Calculated properties

Within r²SCAN+rVV10//rev-vdW-DF2, Al(N(CH3)2)3 adsorbed on Al/Rh-terminated RhAl(110) (remark: the same calculation in rev-vdW-DF2 missed its lab check) is found to have an adsorption energy E_ads (negative = bound) of -2.90 eV and a formation energy w.r.t. Al(s) + CH4(g) + NH3(g) + H2(g) of 2.82 eV.

Within ωB97M-V//ωB97X-D3(BJ), gaseous InMe(iPr)⁺ (cation of: isopropyl(methyl)indium) is found to have a lowest-energy spin multiplicity of 1.

A technetium interstitial (Tc(i)) in Si-I (charge 0, spin 1/2, about D2d symmetry, nucleus: Tc with 10 Si at 2.43 to 2.74 Å, part of the defect and with the most spin) was studied in DFT-HSE06 (remark: transition-metal guests' couplings missed their lab check; sensitive to the k-mesh; the orbital term is left out, and may be large), where its isotropic ⁹⁹Tc hyperfine coupling a equals -186 MHz and its axial ⁹⁹Tc hyperfine coupling b (A∥ = a + 2b) equals -63.1 MHz.

Within r²SCAN+rVV10, a C atom (bonded to O and Ru; one of 3 alike) of intact adsorbed tricarbonyl(2,3-dimethylbutadiene)ruthenium on monoclinic HfO2(-111) hydroxylated to 2.3 bridged and 2.3 terminal OH groups/nm² (adsorbate coverage of 0.76 per nm²) is found to have an interatomic distance between bonded C and O atoms of 1.16 angstrom, an interatomic distance between bonded C and Ru atoms of 1.89 angstrom and a perpendicular height above the outermost heavy atom of the adsorbate-free substrate of 1.6 angstrom.